Q: What does DFT-r2SCAN give for the (111) surface of Ni7Ge [Fm-3m]?
A: The surface energy is 1.88 J/m².

Q: What does DFT-r2SCAN give for the (20-21) surface of TmAgPb [P-62m]?
A: The surface energy is 0.96 J/m².

Task: estimate the DFT-r2SCAN result for a (103)-oriented Be2TeSe surface [I-42d].
Answer: surface energy 0.65 J/m²

Q: What does DFT-r2SCAN give for a (211)-oriented Hg8Au5 surface [I-43m] (remark: perhaps lowered by a distortion)?
A: The surface energy is 0.27 J/m².

Task: estimate the DFT-r2SCAN result for a (20-3)-oriented Ga16Sr8S31 surface [P1].
Answer: surface energy 0.47 J/m²

Q: What does DFT-r2SCAN give for a (102)-oriented AgHoTe2 surface [P-42_1m]?
A: The surface energy is 0.44 J/m².

Q: What does r2SCAN+rVV10 give for a (112)-oriented Al4Nb2Tm surface [I4/mmm]?
A: The surface energy is 2.03 J/m².

Task: estimate the DFT-r2SCAN result for a (102)-oriented tantalum phosphide surface [I4_1md].
Answer: surface energy 2.66 J/m²

Q: What does DFT-r2SCAN give for a (01-12)-oriented Rh3Fe4 surface [R-3m]?
A: The surface energy is 2.24 J/m².

Task: estimate the DFT-r2SCAN result for a (110)-oriented L12 PtCo3 surface.
Answer: surface energy 2.39 J/m²

Q: What does DFT-r2SCAN give for the (11-20) surface of Re3Pd [P63/mmc]?
A: The surface energy is 3.03 J/m².

Task: estimate the r2SCAN+U+rVV10 result for a (021)-oriented VSnO4 surface [Cmmm].
Answer: surface energy 1.20 J/m²

Task: estimate the DFT-r2SCAN result for a (201)-oriented Pd7Ti3 surface [C2/m].
Answer: surface energy 1.92 J/m²

Q: What does DFT-r2SCAN give for a (130)-oriented Ga2Ta4C surface [Pbam]?
A: The surface energy is 2.39 J/m².

Q: What does r2SCAN+rVV10 give for a (001)-oriented ZrSc4N4 surface [I4/m]?
A: The surface energy is 1.59 J/m².

Q: What does r2SCAN+rVV10 give for a (0001)-oriented NiSb15Si16Te48 surface [R3]?
A: The surface energy is 0.15 J/m².

Task: estimate the DFT-r2SCAN result for a (111)-oriented OsWTa2 surface [Fm-3m].
Answer: surface energy 3.72 J/m²

Q: What does DFT-r2SCAN give for a (101)-oriented La3SbN2 surface [Pmmn]?
A: The surface energy is 0.78 J/m².

Task: estimate the r2SCAN+rVV10 result for a (100)-oriented Cd3HgTe4 surface [P-43m].
Answer: surface energy 0.34 J/m²

Task: estimate the DFT-r2SCAN result for a (001)-oriented ScLuSi surface [I4/mmm].
Answer: surface energy 1.10 J/m²

Task: estimate the r2SCAN+rVV10 result for a (10-1)-oriented In6Se7 surface [P2_1/m].
Answer: surface energy 0.48 J/m²

Q: What does DFT-r2SCAN give for a (101)-oriented In2Ca3O6 surface [Pbam]?
A: The surface energy is 1.34 J/m².

Q: What does DFT-r2SCAN give for the (102) surface of Co5Ru11 [P4/mmm]?
A: The surface energy is 2.69 J/m².

Q: What does DFT-r2SCAN give for a (100)-oriented SiPN3 surface [P2_1]?
A: The surface energy is 1.72 J/m².

Task: estimate the r2SCAN+rVV10 result for a (201)-oriented Sn2Cd2As3P surface [C2].
Answer: surface energy 0.75 J/m²

Task: estimate the DFT-r2SCAN result for the (010) surface of Hg3TeSe2 [Imm2].
Answer: surface energy 0.17 J/m²

Q: What does DFT-r2SCAN give for a (102)-oriented AlZnTi2 surface [P4/mmm]?
A: The surface energy is 1.80 J/m².

Task: estimate the DFT-r2SCAN result for a (105)-oriented Co2PrGe2 surface [I4/mmm].
Answer: surface energy 1.32 J/m²

Task: estimate the r2SCAN+rVV10 result for a (101)-oriented AlCd2AgS4 surface [I-42m] (remark: may be polar).
Answer: surface energy 0.82 J/m²

Task: estimate the DFT-r2SCAN result for a (130)-oriented InLa3N surface [Cmcm].
Answer: surface energy 0.67 J/m²

Task: estimate the DFT-r2SCAN result for a (331)-oriented Re2Zr4N surface [Fd-3m].
Answer: surface energy 2.31 J/m²

Task: estimate the r2SCAN+rVV10 result for a (112) slab of cesium pentafluorotellurate(IV) [Pbcm].
Answer: surface energy 0.21 J/m²